Simulation summary

compound & symmetry & method & elastic stiffness constant C13 [GPa] & elastic stiffness constant C33 [GPa] & elastic stiffness constant C44 [GPa] & polycrystalline Poisson's ratio ν (Hill average) & longitudinal acoustic velocity (polycrystalline average) [km/s] & aggregate shear-wave velocity VS [km/s] \\
\hline
AsI6K2Tl & R3, no. 146 & GGA-PBEsol & 12.09 & 13.07 & 8.55 & 0.349 & 2.144 & 1.032 \\